Calculated properties

Q: What does HSE06 give for $\mathrm{Zn_{Cu}}$ in tetragonal CdCu$_{2}$GeSe$_{4}$ (substituted fraction x = 1/8)?
A: The calculated energy gap between occupied and unoccupied states is 0.000 eV.

Task: estimate the DD-RSH-CAM result for $\mathrm{Ge_{In}}$ in InO$_{4}$P in I4$_{1}$/amd (substituted fraction x = 1/6).
Answer: calculated energy gap between occupied and unoccupied states 2.797 eV, total magnetic moment per cell 1 Bohr magnetons and largest on-site spin moment 0.295 Bohr magnetons